## CuMnPu2O8 [Cmmm, orthorhombic]
r2SCAN results
formation energy: -2.28 eV/atom

## Ca2MgWO6 [I4/m, tetragonal]
HSE06 results
calculated min. direct gap: 4.71 eV
bandgap calculated with spin–orbit coupling (SOC): 4.68 eV
calculated lowest direct bandgap including spin-orbit interaction: 4.69 eV

## CuGaCr4Se8 [F-43m, cubic]
HSE06 results
calculated bandgap energy: 0.33 eV

## Ta3Cr8Al [P3m1]
HSE06 results
calculated bandgap energy: 0.00 eV

## Er2(SeO3)3 [P-1, triclinic]
r2SCAN shifted to the HSE06 gap results
refractive index in the long-wavelength limit: 1.84
high-frequency dielectric constant: 3.40
optical constant n at 589 nm: 1.87
long-wavelength Δn: 0.129
Δn at 589 nm: 0.139
V-number: 40

## TlHgScCl6 [P-31c, trigonal]
r2SCAN+rVV10 results
electric field gradient (EFG) Vzz at thallium nuclei: -1.37 ×10²¹ V/m²
EFG asymmetry (Tl): 0.00
electric field gradient (EFG) Vzz at scandium nuclei: -0.39 ×10²¹ V/m²
EFG asymmetry (Sc): 0.00
abs(CQ) for Sc: 2.08 MHz
highest ν_NQR(Sc): 0.446 MHz

## Tl2Cr3O12 [Pbcn]
r2SCAN results
electron DOS mass mde: 4.0 mₑ
NC (300 K): 2e+20 cm⁻³
CB1–CB2 separation: 0.00 eV
hole effective mass: 7.0 mₑ
hole DOS effective mass: 5.6 mₑ
hole effective density of states (Nv) at 300 K: 3.3e+20 cm⁻³

## Pd8Ga [I4/mmm, tetragonal]
r2SCAN results
shear modulus: 43.5 GPa
elastic modulus (E): 121 GPa
Poisson coefficient: 0.39
density: 11.5 g/cc
bulk modulus (K): 183 GPa
universal anisotropy factor AU: 2.2

## CaGa2P2 [P6_3/mmc, hexagonal]
HSE06 results
calculated bandgap energy: 0.76 eV

## Pb3Zn3V2PoO14 [P321, trigonal]
r2SCAN results
volume per atom: 14.7 A^3/atom

## RbCd(SCN)3 [P2_1/c, monoclinic]
r2SCAN shifted to the HSE06 gap results
refractive index in the long-wavelength limit: 1.83
high-frequency dielectric constant: 3.34
optical constant n at 589 nm: 1.88
long-wavelength Δn: 0.200
Δn at 589 nm: 0.221
V-number: 23

## Pr2BiN [P4/nmm, tetragonal]
r2SCAN+rVV10 results
interband part of Im ε(ω) at a photon energy of 0.5 eV: 11
interband part of Im ε(ω) at a photon energy of 0.75 eV: 9.4
interband part of Im ε(ω) at a photon energy of 1 eV: 9.4
interband part of Im ε(ω) at a photon energy of 1.25 eV: 8.9
interband part of Im ε(ω) at a photon energy of 1.5 eV: 8.3
interband part of Im ε(ω) at a photon energy of 2 eV: 9.4